rock-salt CaO with 4 Be for Ca in 16 formula units, one quasi-random cell, stress-free by HSE06 on r²SCAN+rVV10 geometries (remark: not checked against measurements) → energy with respect to 0.75 rock-salt CaO + 0.25 wurtzite BeO 275.4 meV per formula unit